cubic ordered K1.5Li0.5O (space group Pn-3m) by DFT-PBEsol (remark: doubtful: the cell and its end members may not have kept one structure) => energy relative to the composition-weighted average of Li2O and K2O in their Fm-3m forms 234.1 meV per atom